| Crystal | Space group | System | Functional | Result |
|---|---|---|---|---|
| trigonal CaMg2Sb2 | P-3m1 | +1% biaxial strain in the (0001) plane, other dimensions held | PET-OMAD-S+D3(BJ) (machine-learned potential) | strain energy per atom 1.937 meV per atom; average of the two in-plane principal stresses (tension taken as positive) 1.139 GPa |
| rhombohedral zinc silicon nitride | R3m | -1.5% biaxial strain in the (0001) plane | PBE+D3(BJ) | (0001) out-of-plane strain 0.752 % |